- Al (Fm-3m), Sn on Al's site at the coherent twin boundary on (111): r2SCAN (VASP) (remark: this method missed its lab check) change in the fault energy per 1% of sites (estimated for a dilute random solution) -2.4 mJ/m²
- bare TiN(100) versus amorphous SiO2 with 4.1 OH per nm², initial uptake of WCl5 after the inhibitor acetylacetone (enol) (100 Pa; a layer with a one-molecule gap in each cell wherever it stays), p_precursor = 10 Pa: transition-state theory on r2SCAN+rVV10 (no better than guessing on published processes) (remark: this method missed its lab check on sticking probabilities; first steps on ideal surfaces, not a film's selectivity; one patch of a glass that a learned potential made; the slab has a lower form; this approach missed its lab check on selectivity; uptake on TiN(100) may be too high) log10 of the uptake rate on TiN(100) over that on SiO2 (250 °C) 0.1, log10 of the uptake rate on TiN(100) over that on SiO2 (400 °C) 0.7, log10 of the uptake rate on TiN(100) over that on SiO2 (550 °C) 1.2
- HfO2 on Si(001) with an interfacial SiO2 layer, O atom (bonded to 2 Si at 1.63 Å with an angle of 135°; 2.9 Å into the amorphous SiO2 from the Si/SiO2 interface at the channel's upper face) in a stack: PBEsol ΔSCF on HSE06 geometries (remark: atoms' shifts narrowly missed their lab check; one small model of the interface) core-level O 1s binding-energy shift (relative to the mean line inside the amorphous SiO2 on the channel's upper face) 0.02 eV, initial-state part of the O 1s shift (relative to the mean line inside the amorphous SiO2 on the channel's upper face) -0.03 eV, final-state (screening) part of the O 1s shift (relative to the mean line inside the amorphous SiO2 on the channel's upper face) 0.05 eV
- amorphous multicomponent oxide with In, Ga and Zn cations in a mole ratio of 3:1:1, In atom (bonded to 5 O; 3.55 Å from the defect) at an O vacancy holding two H (charge 0; as two H on metals; the missing O was bonded to 2 In and 2 Zn; nearest metals Zn at 1.9 Å, In at 2.2 Å, Zn at 2.5 Å, In at 2.5 Å and Zn at 3.0 Å): r²SCAN (remark: not checked against measurements; a learned potential made the glass; with the core hole its sign may differ) initial-state In 1s binding-energy shift (relative to its element's mean in the defect-free film) -0.07 eV, initial-state In 1s binding-energy shift (relative to the same atom without the defect) -0.04 eV
- reaction Ti(cyclo[CCHCHCHCH])* → Ti* + cyclo[CCHCHCHCH]* on Al-terminated γ-TiAl(110): rev-vdW-DF2 Ti-C distance in the transition state (breaking bond) 3.93 Å, magnitude of the transition state's imaginary frequency (rigid slab) 47 cm-1, net Bader charge on the adsorbate in the transition state -1.15 e, zero-point correction to the forward barrier -0.05 eV
- substitutional chlorine impurity (Cl_O) in amorphous In-Ga-Zn-O of composition In:Ga:Zn = 1:1:4, site: O, original bonds: O–Zn 1.91 Å, O–Zn 1.92 Å, O–In 2.08 Å: DD-PBE0 (remark: a learned potential made the glass; not checked against measurements; one site in one model; includes a lasting rearrangement of the glass) transition level below conduction band (+1/-1) -0.26 eV
- (100)-oriented Si substrate (2×1, every dimer atom bonded to one H) relative to an amorphous SiO2 substrate (4.1 OH/nm²), initial uptake of tricarbonyl(trimethylenemethane)ruthenium after the inhibitor trimethoxy(propyl)silane (100 Pa; a layer with a one-molecule gap in each cell wherever it stays), p_precursor = 10 Pa: transition-state theory on HSE06-D3(BJ)//r2SCAN+rVV10 (no better than guessing on published processes) (remark: r2SCAN+rVV10 missed its lab check on sticking probabilities; first steps on ideal surfaces, not a film's selectivity; one patch of a glass that a learned potential made; the limits are for a further step that takes 1 s or no time; the reference surface relaxed to a lower form; the slab has a lower form; this approach missed its lab check on selectivity; uptake on H-terminated Si is rough) lower limit of log10 of the uptake rate on H-terminated Si over that on SiO2 (250 °C) -7.3, lower limit of log10 of the uptake rate on H-terminated Si over that on SiO2 (350 °C) -5.8, upper limit of log10 of the uptake rate on H-terminated Si over that on SiO2 (250 °C) -5.1, upper limit of log10 of the uptake rate on H-terminated Si over that on SiO2 (350 °C) -1.9
- m-hafnium dioxide, Mg_Hf, net magnetization 1 μB (q = -1), 0 μB (q = -2): HSE06 (remark: one charge is never the lowest (negative U); the host also self-traps holes; such energies were too low in their lab check) vertical photoionization energy (hole release from charge -1) 2.45 eV
- rutile TiO2 with 2 Ga_Ti and 1 V_O per 8-f.u. cell, lowest-energy config. found, film: (110), biaxial strain: 0%, SG P1, axes: ideal rutile with a ≤ b: PBEsol (remark: not checked against measurements; for one orientation of the dopants) lattice constant a 4.593 Å, lattice constant b 4.596 Å, lattice constant c 2.968 Å, volume per formula unit 31.32 Å³, largest deviation of a cell angle from 90° 1.9 degrees
- 3.12 cat.% Al + 3.12 cat.% Sc co-doped tetragonal ZrO2 (P42/nmc) with compensating O vacancies on 1.56% of O sites, stress-free, Zr30AlScO63 SQS supercell, one configuration: r²SCAN (remark: the same calculation in r2SCAN+rVV10 missed its lab check) mean static permittivity (at fixed strain) 54.4, lowest principal static permittivity (at fixed strain) 19.7, middle principal static permittivity (at fixed strain) 61.5, highest principal static permittivity (at fixed strain) 82.0
- V_O near the m-ZrO2(001)/a-SiO2 interface, 4.9 Å from interface 1 in a-SiO2, coordinated by 2 Si: HISS (remark: one site in one model; a metastable level in HSE06; the same calculation in HSE06 missed its lab check) transition level above valence band of monoclinic ZrO2 (+2/+1) 2.63 eV, transition level above valence band of monoclinic ZrO2 (+1/0) 1.85 eV
- cadmium(II) telluride (F-43m, No. 216), (110) antiphase boundary, hole-doped to 10×10²⁰ free carriers/cm³, after lateral sliding from ideal registry: HSE06 on r2SCAN geometries (remark: not checked against measurements; the cell has little or no gap) fault energy 679 mJ/m²